Calculated properties

* alpha-Al2O3 (R-3c), C on O's site next to Y on Al's site, charge +1, spin 1/2, about C1 symmetry, nucleus: Al with 6 O at 1.84 to 1.97 Å, 2.88 Å from the atom with the most spin: HSE06 (remark: a lower, rearranged state exists; the isotropic part lacks core polarization) isotropic ²⁷Al hyperfine coupling a 18.9 MHz, axial ²⁷Al hyperfine coupling b (A∥ = a + 2b) 1.76 MHz
* bare hexagonal La₂O₃(0001) surface, Si atom (in Cl2HSi; bonded to H and 2 Cl, and to O of the surface) of reacted SiHCl3 (split into Cl2HSi (on La and O) and Cl (on La)), areal coverage of 0.83 per square nanometer: PBEsol ΔSCF on r²SCAN+rVV10 geometries (remark: not checked against measurements; other products may be lower; a little less sure, as it converged slowly) core-level Si 2p3/2 binding-energy shift (relative to Si bonded to H and 3 Cl in gaseous SiHCl3) -2.28 eV
* 4H polytype of SiC (P6₃mc) with manganese substituted for 6.25% of its silicon atoms (3.0×10²¹ dopants per cm³), charge-neutral periodic doping, quasicubic site bonded to 4 carbon atoms, cell fixed to the undoped r2SCAN lattice, dopant site symmetry 3m, no spin-orbit interaction: TASK on r²SCAN geometries (remark: not checked against measurements; another form is close in energy, and other methods may prefer it; the conduction band edge is ill-defined) shift on doping of the lowest level into which the conduction band edge splits (minority spin) -0.107 eV, spectral weight of the lowest level into which the conduction band edge splits (minority spin) 62 %, shift on doping of the second-lowest level into which the conduction band edge splits (minority spin) 0.022 eV, spectral weight of the second-lowest level into which the conduction band edge splits (minority spin) 15 %
* thermal ALD of TiSi on Si-terminated TiSi(210) (axes b < c < a) from Ti(N(CH3)2)3Cp, then SiH3N(CH3)2, doses: 10 Pa for 2 s then 100 Pa for 10 s, with 5 s purges: a mean-field microkinetic model on rev-vdW-DF2 (worse than guessing on published processes) (remark: this model missed its lab check; the model has no sink for the precursor's carbon, so any that stays limits growth; no growth of TiSi, with solid SiC favoured; that may be false, as this functional puts deposition too far uphill) net Si growth per cycle (100 °C) 0.00 atoms/nm², net Ti growth per cycle (100 °C) 0.00 atoms/nm²
* 4H-SiC(0001), with one H on each top Si atom, etch step (*C)2Si(OH)2 + H2O(g) → (*C)Si(OH)3 + *CH (H2O breaking the Si-C back bond; once the site has reacted with 1 H2O), 0.98 nm² cell: r²SCAN+rVV10 (remark: on the hexagonally stacked one of this polytype's two terraces) change in the cell's outward dipole (with the products adsorbed, from the surface before the step) 0.13 e Å
* Pt(111): cyclo[C(CH₂O)CHCHCHCH]* → cyclo[C(CHO)CHCHCHCH]* + H*: rev-vdW-DF2 (remark: this method missed its lab check) activation barrier from the adsorbed reactant 0.35 eV
* reaction Zr(CH3O)(MeCp)2* → Zr(CH3O)(MeCp)* + (MeCp)* on Si-terminated ZrSi2(021) (axes c < a < b): harmonic transition-state theory on r²SCAN+rVV10//rev-vdW-DF2 (remark: the same calculation in rev-vdW-DF2 missed its lab check on barriers; a much lower path may exist) log10 of the forward rate constant in s⁻¹ (200 °C) 1.1, log10 of the forward rate constant in s⁻¹ (300 °C) 3.2, log10 of the forward rate constant in s⁻¹ (400 °C) 4.7, log10 of the backward rate constant in s⁻¹ (300 °C, per site at unit coverages) -3.1
* Ga_Si near the SiO₂/Al₀.₂₅Ga₀.₇₅N polar-face interfaces, SiO₂/Al₀.₂₅Ga₀.₇₅N interface #2 (N-polar, (000-1)), 1.2 Å on the amorphous SiO₂ side, bonded to 1N+3O: HSE06 (remark: one site in one model) net spin moment (charge state -1) 0.00 μB, length of the Ga atom's shortest bond, to O (charge state -1) 1.753 Å, intrinsic atomic orbital (IAO) charge of the Ga atom (charge state -1) 1.11 e
* SiH₂I₂* dissociation to SiH₂I* and I* on the Co/Si-terminated CoSi(100) surface at a preadsorbed Co coverage of 20.5 nm⁻², A = 1.17 nm²: RPBE//rev-vdW-DF2 (remark: an adsorbed state may be short-lived; further bonds break past the saddle) reverse activation barrier from the separately adsorbed products 2.56 eV
* S on O's site near the interface of amorphous HfO2 on monolayer WS2, 0.7 Å into the amorphous HfO2 from interface 1, at a site bonded to 2 Hf: HSE06+D3(BJ) (remark: one site in one model; shallow levels aren't counted) stable charge with the Fermi level at the VBM of monolayer WS2 2 e, stable charge with the Fermi level at the CBM of monolayer WS2 0.00 e
* initially bare Si(100), with buckled dimers (p(2×2)), then modified (added HBr: 5.1 per nm²), recoil ejection of SiH2 from the surface, kick along the outward normal to the group SiH2 as a whole, which has 2 Si-Si bonds to the surface and whose Si lies 2.05 Å below the highest atom, 1.18 nm² cell at 0 K, one trajectory after a recoil of 6.18 eV: r²SCAN molecular dynamics largest displacement in the slab (as the SiH2 comes clear) 0.58 Å
* polar Pca2₁ phase of Hf₀.₅Zr₀.₅O₂ with 3.12 cat.% Ca and 6.25 cat.% Ta, fully relaxed Zr₁₅Hf₁₄Ta₂CaO₆₄ supercell, one special quasi-random structure: r²SCAN+rVV10 (remark: not checked against measurements) Hill bulk modulus 215 GPa, Hill shear modulus 112 GPa
* bixbyite indium oxide (Ia-3), substitutional Te on the O site, total magnetization (μB): 0 for q = +2, 1 for q = +1: HISS (remark: one charge is never the lowest (negative U); the host also self-traps holes; such values missed their lab check) vertical emission energy if radiative (hole capture at charge +1) 1.46 eV
* Ruddlesden-Popper Ca4Zr3O10, (001) film at -2% biaxial strain, space group P21/c: r²SCAN+rVV10 (remark: not checked against measurements; the Ruddlesden-Popper cell can't hold tilts that may lower it) share of O in the valence band edge 0.95, share of Zr in the conduction band edge 0.80, share of Ca in the conduction band edge 0.11, share of O in the conduction band edge 0.09
* free-standing Hf₀.₅Zr₀.₅O₂ slab (parent phase: polar orthorhombic Pca21, orientation: (101), cation layers: 8), spontaneous polarization along c, Hf and Zr on alternating atomic planes, 2:1 F-for-O exchange, 3 O replaced per 37 Å² of each surface: PBEsol on r²SCAN+rVV10 geometries (remark: not checked against measurements; it may have no barrier to the lower form; only metastable) vacuum level at the polarization's positive face minus that at its negative face -1.24 eV
* near-interface Ga vacancy, HfO₂ on (110) GaAs, depth 7.1 Å in GaAs from interface 2, the lower (110) GaAs face in contact with HfO₂, bonded to 4 As: HISS (remark: one site in one model; the defect moves or rebonds away from this site; the same calculation in HSE06 missed its lab check) transition level above valence band of GaAs (+3/+1) 0.27 eV, transition level above valence band of GaAs (+1/-2) 0.58 eV
* aqueous-phase scission of the Si-C linkage by HF with H₃O⁺ in the Si(OSiH₃)(OH)₂-CH₃ cluster representing a low-κ organosilicate dielectric, 3 extra explicit H2O, [preassociated etchant] = 1 M, associative mechanism: LC-ωPBE-D3(BJ)/SMD//B3LYP-D4 (remark: this method missed its lab check; the change with temperature is unreliable) log10 of the Eyring rate per bond in s⁻¹ (80 °C, 1 mol/L of preassociated etchant) -12.6
* amorphous In-Ga-Zn oxide (In:Ga:Zn = 4:1:1), Zn atom (bonded to 4 O; 2.33 Å from the defect) at interstitial H (charge +1; as a hydroxyl; nearest metals Zn at 2.3 Å, Ga at 2.5 Å, In at 2.6 Å, In at 3.4 Å and In at 3.4 Å): LAK on r²SCAN geometries (remark: such values missed their lab check; a learned potential made the glass; includes a lasting rearrangement of the glass) quadrupole coupling C_Q of ⁶⁷Zn 30.7 MHz
* amino-functionalized m-HfO₂(001) with bridging NH₂ at 3.8 per nm² and bridging OH at 3.8 per nm², recoil ejection of H from the surface, single trajectory, topmost H bonded to 1 surface N atom and given 5.673 eV of kinetic energy along the outward normal, 1.06 nm² supercell, T = 0 K: r²SCAN molecular dynamics force pulling the H back (at 1.75 fs) 5.07 eV/Å, force pulling the H back (at 4.16 fs) 2.87 eV/Å, force pulling the H back (at 7.81 fs) 1.02 eV/Å, force pulling the H back (at 13.73 fs) 0.24 eV/Å, force pulling the H back (at 20.73 fs) 0.03 eV/Å, force pulling the H back (at 28.01 fs) 0.01 eV/Å
* O₂ dissociation (O₂* → 2 O*) on Ru(0001) with 5.9 preadsorbed CH₃ per nm², A = 1.02 nm²: harmonic transition-state theory on r²SCAN+rVV10//rev-vdW-DF2 (remark: the same calculation in rev-vdW-DF2 missed its lab check on clean surfaces' barriers; any barrier to entering the layer is left out) log10 of the reaction probability per collision from the gas (300 °C, if the layer doesn't block it) 0.0
* bare Mo(110), band of the wag of CH2 bonded to C and three Mo (one mode per cell) at the reacting site before the step Et* → CH2=CH2* + H* (earlier: Et is adsorbed alone), 1.1 nm² cell: r²SCAN+rVV10 (remark: such values missed their lab check in r2SCAN+rVV10) harmonic wavenumber 1194 cm-1, harmonic wavenumber with D in place of H 941 cm-1
* YAG (YAG), substitutional Ga on the Y site: DD-RSH-CAM (remark: this charge state isn't settled) distance from the Ga atom to its nearest neighbour, O (charge +3) 1.90 Å, displacement of the Ga atom from the lattice site (charge +3) 0.74 Å
* amorphous In-Zn mixed oxide with a molar In-to-Zn ratio of 1:5, Zn atom (bonded to 4 O at 1.95 to 2.03 Å), quenched structure 6, no defects: r2SCAN (remark: such values missed their lab check; a learned potential made the glass) quadrupole coupling C_Q of ⁶⁷Zn 13.7 MHz, field-gradient asymmetry η 0.66
* pristine Ni(111), ordered monolayer of the carboxylic acid C7HF5O2 (R-COOH → RCOO* + ½ H2, R = pentafluorophenyl), Γ = 3.21 molecules nm⁻², 2/cell: rev-vdW-DF2 (remark: not checked against measurements; uncertain by about 0.2 μB) change in the ferromagnetic slab's spin moment on coating 0.1 μB per molecule